DFT (LDA) run on beta-trisilicon tetranitride (P6₃/m), P63 before optimization (remark: doubtful: it includes the strain energy of another functional's geometry) finished: energy relative to the I-43d structure = -77.16 meV/atom